compound  system  theory  substitution energy [eV]
B2 RuAl  Ag-for-Ru substitution (Ag(Ru)), sublattice concentration 1/16  GGA-PBE  0.55